| compound | space group | system | functional | remark | result |
|---|---|---|---|---|---|
| ZrNiCu4 | F-43m | neutral missing zirconium atom, 24-atom cell | BLYP | - | density of states within about 0.4 eV of the Fermi energy 0.534 states/eV per atom |
| AuSb | Pnma | - | HSE06 | doubtful: it includes the strain energy of another functional's geometry | enthalpy of formation 0.01 eV/atom |
| Y6As2PTe3 | P-1 | neutral P interstitial, 36-atom cell | r2SCAN | - | density of states within about 0.4 eV of the Fermi energy 0.313 states/eV per atom |
| CdBr2 | - | Zn substituting for Cd in a sheet, 1 in 12 | PBEsol+D3(BJ) | - | substitutional energy 0.10 eV |
| Sc3GaAlN5 | Imm2 | - | SCAN+rVV10 | doubtful: it includes the strain energy of another functional's geometry | enthalpy of formation -1.62 eV/atom |
| TaNbW2 | P4/mmm | Ti substituting for Ta, 1 in 8 | PBEsol | - | density of states within about 0.4 eV of the Fermi energy 0.771 states/eV per atom |
| In2CrMnO6 | P1 | neutral missing oxygen atom (site 2 of 6), 30-atom cell | PBEsol | - | total spin magnetic moment of the cell 21 μ_B; maximum site-projected spin moment 3.495 μ_B |
| InCrS3 | - | Sb substituting for S (next to 1 Cr and 2 In) in a sheet, 1 in 12 | PBEsol | doubtful | work function φ 5.47 eV |